r²SCAN run on Ba₃Ru₂IrO₉ [R3̄m, rhombohedral] (remark: has imaginary modes; may be too low, without LO-TO splitting) finished: maximum phonon frequency = 637 1/cm
r²SCAN+rVV10 run on FeIn₂TeSe₃ [P1, triclinic] finished: maximum phonon frequency = 240 1/cm, zone-center wavenumber νLO of the highest longitudinal mode = 240 1/cm, mean phonon frequency = 133 1/cm, Debye temperature from the first moment of the phonon density of states = 256 K, largest phonon band gap = 21 1/cm, ZPE = 24.8 meV atom⁻¹